{"formula": "Nb₂S₆Ti", "sg": "C2/m, no. 12", "xc": "r2SCAN+rVV10", "Fermi-level density of states [per eV per atom]": 0.49}
{"formula": "Fe₄TaW", "sg": "F4̄3m, no. 216", "xc": "r²SCAN", "Fermi-level density of states [per eV per atom]": 0.50}
{"formula": "AlPd₅Sn", "sg": "P4/mmm, no. 123", "xc": "r²SCAN", "Fermi-level density of states [per eV per atom]": 0.30}
{"formula": "PdRhY₃", "sg": "P1̄, no. 2", "xc": "r²SCAN", "Fermi-level density of states [per eV per atom]": 0.71}